Computed values

According to r2SCAN, NaYW2O8 in I-4 has a net spin moment of 0.0 μB/atom. At the PBE level, Ta3W4Al in I4/mmm shows a net spin moment of 0.0 μB/atom. According to r2SCAN, ZnTaO3F in Amm2 has a net spin moment of 0.0 μB/atom. At the r2SCAN level, Cs2NaAlSb2 in Ibam shows a net spin moment of 0.0 μB/atom. According to r²SCANh, ordered Hf0.5Ti0.5O2 in P2/c has a net spin moment of 0.0 μB/atom. According to PBE, cubic Mn3Sb in Pm-3m has a net spin moment of 0.5 μB/atom. According to r²SCAN+U, Mg2FeTaO6 in R3 has a net spin moment of 0.0 μB/atom. At the r2SCAN level, Ca2MgP2 in Pnma shows a net spin moment of 0.0 μB/atom. According to r²SCAN+rVV10, Sc3RhO6 in R-3 has a net spin moment of 0.0 μB/atom. At the r2SCAN level, Fe4GeN5 in I-4 shows a net spin moment of 0.0 μB/atom. At the HSE06 level, BaHfF6 in P-31c shows a net spin moment of 0.0 μB/atom. According to r²SCAN+rVV10, Tl2Ag2SnTe4 in Ibam has a net spin moment of 0.0 μB/atom. At the PBE level, Zr2V2MoSn in Cmcm shows a net spin moment of 0.0 μB/atom. According to r2SCAN, BaBeP2O7 in C2 has a net spin moment of 0.0 μB/atom. According to r²SCAN+D4, NH3Br in R3m has a net spin moment of 0.0 μB/atom. At the r²SCAN+rVV10 level, MnF2 in Pbcn shows a net spin moment of 0.0 μB/atom.